{"compound": "Ta5NbAs3P3", "space_group": "#156", "system": "S(P) center (site 1 of 3), substituted fraction x = 1/9", "method": "HSE06", "density of states N(E) averaged over approximately EF ± 0.4 eV [states/eV per atom]": 0.136}
{"compound": "Nb6PtGe", "space_group": "#200", "method": "PBEsol", "density of states N(E) averaged over approximately EF ± 0.4 eV [states/eV per atom]": 1.189}
{"compound": "Sr3NiAl3Ge2", "space_group": "P31m", "system": "neutral Al vacancy, 27-atom cell", "method": "r²SCAN+SOC", "density of states N(E) averaged over approximately EF ± 0.4 eV [states/eV per atom]": 0.449}
{"compound": "Y5Si3", "space_group": "P63/mcm", "system": "K substituting for Y (15-fold site), 1 in 20", "method": "HSE06", "density of states N(E) averaged over approximately EF ± 0.4 eV [states/eV per atom]": 0.431}
{"compound": "Y4GaTeSe2", "space_group": "P2/m", "system": "Al substituting for Ga, 1 in 4", "method": "LDA", "density of states N(E) averaged over approximately EF ± 0.4 eV [states/eV per atom]": 0.401}
{"compound": "Ta8NiPt3", "space_group": "#89", "method": "vdW-DF-cx", "density of states N(E) averaged over approximately EF ± 0.4 eV [states/eV per atom]": 0.789, "enthalpy of mixing ΔH_mix from the I4/mcm end members Ta2Ni and Ta2Pt [meV/atom]": -0.926}
{"compound": "TaSn2S2Se4", "space_group": "#156", "system": "neutral Va(Se) center (site 3 of 4), simulation box of 36 atoms", "method": "HSE06+D3(BJ)", "density of states N(E) averaged over approximately EF ± 0.4 eV [states/eV per atom]": 0.208}
{"compound": "Nb2Cr3Si", "space_group": "#194", "method": "HSE06", "density of states N(E) averaged over approximately EF ± 0.4 eV [states/eV per atom]": 0.319}
{"compound": "Cd4FeOTe2Se2", "space_group": "#5", "method": "r2SCAN", "remark": "doubtful: the run may have ended in a false, metastable or unconverged electronic or spin state", "density of states N(E) averaged over approximately EF ± 0.4 eV [states/eV per atom]": 0.278, "spin polarization near the Fermi level [%]": -97.53}
{"compound": "Sc3CoZn2", "space_group": "#123", "system": "neutral Sc(Co) center, simulation box of 24 atoms", "method": "PBEsol", "density of states N(E) averaged over approximately EF ± 0.4 eV [states/eV per atom]": 0.903, "max. atomic spin moment ms [Bohr magnetons]": 0.000}
{"compound": "L12 NbRh3", "system": "Pt(Rh) center, 8.33% Pt-doped", "method": "LDA", "density of states N(E) averaged over approximately EF ± 0.4 eV [states/eV per atom]": 0.627}
{"compound": "MgPdAu6", "space_group": "#69", "method": "vdW-DF-C09", "density of states N(E) averaged over approximately EF ± 0.4 eV [states/eV per atom]": 0.321}
{"compound": "Heusler MnCo2Si", "space_group": "#225", "system": "Rh(Mn) center, substituted fraction x = 1/8", "method": "r2SCAN", "density of states N(E) averaged over approximately EF ± 0.4 eV [states/eV per atom]": 0.373, "spin polarization near the Fermi level [%]": 50.77, "total magnetic moment per cell [Bohr magnetons]": 38.08, "max. atomic spin moment ms [Bohr magnetons]": 3.171}
{"compound": "RhPdCuIn", "space_group": "#216", "method": "PBEsol", "density of states N(E) averaged over approximately EF ± 0.4 eV [states/eV per atom]": 0.362, "polycrystalline shear modulus in the Voigt-Reuss-Hill approximation [GPa]": 57.61, "VRH-averaged elastic modulus E [GPa]": 156.0, "C11 [GPa]": 214.2, "C12 [GPa]": 160.2, "C44 [GPa]": 95.18}
{"compound": "Ti8Co3Ag", "space_group": "#123", "system": "Cu(Ag) center, substituted fraction x = 1/4", "method": "r2SCAN", "density of states N(E) averaged over approximately EF ± 0.4 eV [states/eV per atom]": 0.749, "spin polarization near the Fermi level [%]": 3.89, "max. atomic spin moment ms [Bohr magnetons]": 1.223}
{"compound": "Rh4PdPt3O8", "space_group": "#166", "method": "r2SCAN", "density of states N(E) averaged over approximately EF ± 0.4 eV [states/eV per atom]": 0.154, "enthalpy of mixing ΔH_mix from the R-3m end members RhPdO2 and RhPtO2 [meV/atom]": 0.139}
{"compound": "LaPd7", "space_group": "Fm-3m", "method": "BEEF-vdW", "density of states N(E) averaged over approximately EF ± 0.4 eV [states/eV per atom]": 1.068}
{"compound": "Zr5MnSb3", "space_group": "#193", "system": "W(Zr) center (8-fold site), substituted fraction x = 1/20", "method": "optB88-vdW", "density of states N(E) averaged over approximately EF ± 0.4 eV [states/eV per atom]": 0.784, "spin polarization near the Fermi level [%]": -9.91, "total magnetic moment per cell [Bohr magnetons]": 8.379, "max. atomic spin moment ms [Bohr magnetons]": 2.382}
{"compound": "NiAs-type SnCu", "space_group": "#194", "method": "WC", "density of states N(E) averaged over approximately EF ± 0.4 eV [states/eV per atom]": 0.331}
{"compound": "Hf2ZrNbN4", "space_group": "Pmm2", "system": "neutral Hf vacancy (site 1 of 2), 32-atom cell", "method": "MS1", "density of states N(E) averaged over approximately EF ± 0.4 eV [states/eV per atom]": 0.283}
{"compound": "layered perovskite distrontium ruthenate", "space_group": "#139", "system": "Cl(O) center (next to 2 Ru), 5% Cl-doped", "method": "PBEsol", "density of states N(E) averaged over approximately EF ± 0.4 eV [states/eV per atom]": 0.448}
{"compound": "PdAu4Ag4", "space_group": "#139", "system": "Li(Ag) center, substituted fraction x = 1/12", "method": "LDA", "density of states N(E) averaged over approximately EF ± 0.4 eV [states/eV per atom]": 0.245}
{"compound": "TiRuIrSn", "space_group": "#44", "method": "PBEsol", "density of states N(E) averaged over approximately EF ± 0.4 eV [states/eV per atom]": 0.369, "polycrystalline shear modulus in the Voigt-Reuss-Hill approximation [GPa]": 98.94, "VRH-averaged elastic modulus E [GPa]": 259.8, "Poisson's ratio (Voigt–Reuss–Hill average)": 0.313, "polycrystalline P-wave velocity [km s⁻¹]": 5.404, "transverse wave speed cT in a polycrystalline solid [km s⁻¹]": 2.821}
{"compound": "Pt2ZnGa2", "space_group": "#164", "system": "Ag(Zn) center, substituted fraction x = 1/6", "method": "WC", "density of states N(E) averaged over approximately EF ± 0.4 eV [states/eV per atom]": 0.321}